DFT results

Q: What does MACE-MPA-0 (machine-learned potential) give for tetragonal Cs2Ba2Cl3Br3 (P-4m2)?
A: The E_f is -2.3 eV/atom.

Task: estimate the PBE result for Ag2MgZnH6 (Fm-3m) (remark: doubtful: it includes the strain energy of another functional's geometry).
Answer: E_f 0.5 eV/atom